formula; space group; system; theory; remark; result
adsorbed CH3 on amorphous SiO2 at an OH coverage of 4.1 groups per nm²; -; 0.69 intact molecules per nm²; RPBE-D3//r2SCAN+rVV10; "the same calculation in r2SCAN+rVV10 missed its lab check; one small patch, and a learned potential made the glass; the surface is metastable, as it has a lower form"; binding energy to the surface (negative if bound) -0.15 eV
gaseous PCl2(OtBu); -; name: (tert-butoxy)dichlorophosphine; binary-encounter-Bethe (BEB) theory on Hartree-Fock orbitals with an ωB97M-V threshold; not checked against measurements; "total electron impact ionisation cross-section at 70 eV 20.1 Å²; total electron impact ionisation cross-section at 100 eV 19.7 Å²; total electron impact ionisation cross-section at 200 eV 15.7 Å²; total electron impact ionisation cross-section at 500 eV 9.20 Å²; total electron impact ionisation cross-section at 1000 eV 5.57 Å²"
InGaZnO4 in the amorphous state; -; "Zn atom (bonded to 4 O; 2.84 Å from the defect) at an O vacancy (charge 0; the missing O was bonded to 1 In, 1 Ga and 2 Zn; nearest metals In at 1.7 Å, Ga at 1.7 Å, Zn at 2.4 Å, Zn at 2.8 Å and In at 3.6 Å)"; DFT-r2SCAN; "not checked against measurements; a learned potential made the glass; with the core hole its sign may differ"; "initial-state Zn 1s core-level binding energy shift relative to the Zn average in the defect-free film -0.23 eV; Zn 1s binding energy shift in the initial-state approximation, relative to the same atom without the defect -0.48 eV"
Mn2(CO)10(s); -; molecular solid, space group: C2/c, formula units per primitive cell: 2; rev-vdW-DF2; "this method missed its lab check on differences between like compounds; melting and decomposition are ignored; this method overstates metal-organics' vapor pressures, on average over tenfold; this functional's sublimation energies depend on the pseudopotentials"; "common logarithm of the equilibrium vapor pressure in Pa at -50 °C -1.9; common logarithm of the equilibrium vapor pressure in Pa at 0 °C 1.5; common logarithm of the equilibrium vapor pressure in Pa at 25 °C 2.8; common logarithm of the equilibrium vapor pressure in Pa at 50 °C 3.9; sublimation point at 1 Torr 284 K"
zinc-blende gallium(III) arsenide; -; substitutional B on the As site, -2 charge state, 1 × 10²⁰ defects per cm³, excluding phonon scattering by free carriers; HSE06 (partly with r2SCAN force constants) + T-matrix and Boltzmann transport; the same calculation in r2SCAN missed its lab check on dopants that give free carriers; "average inverse relaxation time for phonon-defect scattering at 0.5 THz (mass term only) 0.0085 ns⁻¹; average inverse relaxation time for phonon-defect scattering at 1 THz (mass term only) 0.14 ns⁻¹; average inverse relaxation time for phonon-defect scattering at 1.5 THz (mass term only) 0.81 ns⁻¹; average inverse relaxation time for phonon-defect scattering at 2 THz (mass term only) 4.0 ns⁻¹; average inverse relaxation time for phonon-defect scattering at 3 THz (mass term only) 23 ns⁻¹; average inverse relaxation time for phonon-defect scattering at 4 THz (mass term only) 8.1 ns⁻¹"
D019 trititanium aluminide; -; -; RPBE//rev-vdW-DF2; not checked against measurements; "free energy of formation at 200 °C from harmonic phonons -0.254 eV per atom; free energy of formation at 300 °C from harmonic phonons -0.249 eV per atom; free energy of formation at 400 °C from harmonic phonons -0.245 eV per atom"
an O vacancy holding one H in amorphous In-Zn oxide (In:Zn = 1:2); -; mean over sites; DD-PBE0; "a learned potential made the glass; not checked against measurements; some of its traps are shallow in r2SCAN, and may ionise in a larger cell"; "Ec − ε(-/+) -0.69 eV; (+1/-1) charge transition level below the conduction band minimum, after any downhill hop in each charge state -0.74 eV"
Ti-substituted ZrO2 with the tetragonal P42/nmc structure and an Ti cation fraction of 6.25%; -; stress-free, Zr30Ti2O64 SQS supercell, one configuration; DFT (LDA); the same calculation in r2SCAN+rVV10 missed its lab check; ΔE relative to the polar Pca2_1 phase 7.2 meV per formula unit
bare W(110) versus amorphous Si3N4 with 4.3 NH2 and 4.3 NH per nm²; -; "initial uptake of MoCl5 after the inhibitor acetic acid (100 Pa; a layer with a one-molecule gap in each cell wherever it stays), precursor at 10 Pa"; transition-state theory on rev-vdW-DF2//r2SCAN+rVV10 (no better than guessing on published processes); "this method missed its lab check on sticking probabilities; first steps on ideal surfaces, not a film's selectivity; one patch of a glass that a learned potential made; the limits are for a further step that takes 1 s or no time; the slab has a lower form; this approach missed its lab check on selectivity; uptake on Si3N4 is rough; uptake on W(110) is rough"; "lower limit of log_10[R_uptake(W(110))/R_uptake(Si3N4)] at 250 °C -5.5; lower limit of log_10[R_uptake(W(110))/R_uptake(Si3N4)] at 400 °C -7.0; maximum log10 ratio of uptake rates, W(110) over Si3N4, at 250 °C (upper bound) 0.7; maximum log10 ratio of uptake rates, W(110) over Si3N4, at 400 °C (upper bound) -2.5"
the reaction Co(CO)3* → Co(CO)2* + CO* on Al/Co-terminated CoAl(110); -; -; optB88-vdW//rev-vdW-DF2; this method puts whole depositions too far uphill; reaction energy for separately adsorbed reactants and products -0.62 eV
cubic scandium trialuminide; Pm-3m; freestanding 3.07-nm-thick (111)-oriented thin film, 13 atomic planes, ordered array of 3.5 N adatoms per nm² on the upper surface, at 300 K, current flow in the [1-21] direction; DFT-r2SCAN; not checked against measurements; "ballistic conductance per unit width at E − EF = -0.2 eV 14.2 G₀/nm; ballistic conductance per unit width at E − EF = -0.1 eV 13.8 G₀/nm; ballistic conductance per unit width at E − EF = +0.1 eV 13.3 G₀/nm; ballistic conductance per unit width at E − EF = +0.2 eV 13.0 G₀/nm"
amorphous Al2O3 with 7.2 OH per nm²; -; "reaction O-H* + MoCl5 → O-MoCl4* + HCl at a full inhibitor layer of methanethiol (bound by MeSH + OH* → CH3S* + H2O; 4.5 per nm²), 1.11 nm² cell"; r2SCAN+rVV10; "one patch of a glass that a learned potential made; the slab has a lower form"; "r‡(H–Cl) for the reacting atoms 1.45 Å; r‡(Mo–O) for the reacting atoms 1.91 Å; r‡(O–H) for the reacting atoms 1.33 Å; r‡(Mo–Cl) for the reacting atoms 2.86 Å"